DFT results

When decomposition of adsorbed Ir(CH$_{2}$CHCH$_{2}$)$_{2}$(CH$_{2}$CHCH) to adsorbed Ir(CH$_{2}$CHCH$_{2}$)$_{2}$ and adsorbed CH$_{2}$CHCH on Al/Ir-terminated IrAl(110) is calculated with r2SCAN+rVV10//rev-vdW-DF2 (remark: this method puts whole depositions too far uphill; a bond is so stretched that an adsorbate may be little more than its pieces), the Δ$_{r}$E for separately adsorbed species is 0.08 eV.
We ran r2SCAN ΔSCF on r2SCAN+rVV10 geometries on a Si atom (in CH3Cl2Si; bonded to C and 2 Cl, and to Si of the surface) of reacted SiMeCl3 (split into CH3Cl2Si (on Ni and Si) and Cl (on Si)) on bare Pnma-NiSi(010) (shortest cell edge along b) (coverage 0.89 per nm²) (remark: not checked against measurements; the thin slab distorts; the surface is metastable, as it has a lower form; other products may be lower) and found that its core-level Si 2p3/2 binding-energy shift (relative to Si bonded to C and 3 Cl in gaseous SiMeCl3, after adding the adsorbate-free surface's work function) is -3.06 eV, its initial-state part of the Si 2p3/2 shift (relative to Si bonded to C and 3 Cl in gaseous SiMeCl3, after adding the adsorbate-free surface's work function) is -0.58 eV and its final-state (screening) part of the Si 2p3/2 shift (relative to Si bonded to C and 3 Cl in gaseous SiMeCl3, after adding the adsorbate-free surface's work function) is -2.48 eV.
When a defect pair of a monovacancy and Cl at an interstitial site in silicon (net spin 1 μB at charge +2 and 0 μB at charge +1) is calculated with HSE06 (remark: may be a broken-symmetry spin state; such energies were too low in their lab check), the E$_{em}$^vert (e⁻ capture, initial q = +2) is 0.90 eV, the optical ionization energy (vertical) for electron detrapping from charge +1 is 1.06 eV, the vertical emission energy for recombination of a valence band hole with the defect in charge state +1 is 0.08 eV and the vertical absorption energy for exciting a valence band electron to the defect at charge +2 is 0.24 eV.
When a Ga-site vacancy in monoclinic IGZO in P2/m, No. 10 (with its cations ordered, net spin 1 μB at charge 0 and 0 μB at charge -1) is calculated with DD-r2SCAN (remark: one charge is never the lowest (negative U); the same atoms are lower as another defect), the mass-weighted structural difference ΔQ = (Σ m$_{i}$ ΔR_i²)^½ between charge states 0 and -1 is 3.94 amu^½ Å and the largest atomic displacement between the 0 and -1 charge states is 0.33 Å.
We ran r2SCAN+rVV10 on a slab model of the orthorhombic Pca21 HfO$_{2}$ (011) surface (free-standing, 8 cation layers) (polar axis c, with 1 × (O replaced by 2 F) on each face per 37 Å² cell) (remark: not checked against measurements; it may have no barrier to the lower form; only metastable) and found that its average bond distance in metal layer 7 counting from the positively polarised surface is 2.162 Å and its average bond distance in metal layer 8 counting from the positively polarised surface is 2.067 Å.
We ran rev-vdW-DF2//r2SCAN+rVV10 on adsorbed SiH$_{3}$(NiPr$_{2}$) on a fluorinated wz-ZnO (10$\bar{1}$0) surface carrying 11.9 F atoms per nm² (coverage 0.75 per nm², intact) (remark: not checked against measurements; the surface is metastable, as it has a lower form; a bond of the surface opens) and found that its E$_{ad}$ (negative values indicate attraction to the surface) is -1.18 eV.
When the F dopant at the O site of amorphous Ga-Zn-O with cation ratio Ga:Zn = 1:5 (at an O site originally bonded to Ga at 1.80 Å, Zn at 1.89 Å, Zn at 1.98 Å) is calculated with DD-PBE0 (remark: a learned potential made the glass; not checked against measurements; one site in one model; the ion has left its site, so it's more like an interstitial near a neutral vacancy), the (-/+) level's depth below the conduction band minimum is -0.36 eV.
When a freestanding (111) thin film (t = 1.89 nm) of cubic scandium trialuminide in Pm$\bar{3}$m, No. 221 (8 atomic layers, with 3.5 F atoms/nm² adsorbed in an ordered layer on the top face) is calculated with r²SCAN, the separation of atomic planes 1 and 2 from the top after relaxation is 2.388 Å, the separation of atomic planes 2 and 3 from the top after relaxation is 2.379 Å and the separation of atomic planes 3 and 4 from the top after relaxation is 2.365 Å.